Simulation summary

| Crystal | Functional | Remark | Result |
|---|---|---|---|
| AlAs(100) grown on MgGeP2(001), lattice match 2 | r²SCAN+rVV10 | not checked against measurements | VBM of AlAs relative to MgGeP2 0.08 eV; CBM of AlAs relative to MgGeP2 0.07 eV |
| amorphous Sc0.8Hf0.2O0.97N0.42 on top of 4H-SiC | r²SCAN with hybrid band edges | a learned potential made the glass | hole barrier height 0.911 eV |
| DyNiSb(100)/BeO(11-20) | r²SCAN+rVV10 | - | W_sep 0.63 J/m²; shortest interatomic distance across the interface 2.00 Å; interface dipole barrier 0.62 eV |
| PdCoO2(0001)/Cu2GeS3(010) interface | r²SCAN+rVV10 with HSE06 band edges | this method failed a lab check: a barrier's change between two metals on one substrate | n-type SBH 0.42 eV; p-type SBH 0.81 eV |
| orthorhombic CsPbBr3(010) grown on monoclinic Al2O3(100) | r²SCAN+rVV10 with HSE06 band edges | - | VBM of CsPbBr3 relative to Al2O3 2.68 eV |
| NbIr on AlGaN2(000-1) | r²SCAN | - | interface energy 0.48 J/m² |
| Ti on α-Ga2O3(11-20) | r²SCAN with HSE06 band edges | this method failed its lab check | n-type SBH 0.40 eV; p-type SBH 4.22 eV |
| AlF3(0001)/In4Sn3O12(001) | r²SCAN+rVV10 | - | W_sep 1.43 J/m²; shortest interatomic distance across the interface 1.74 Å; interface dipole barrier 3.48 eV |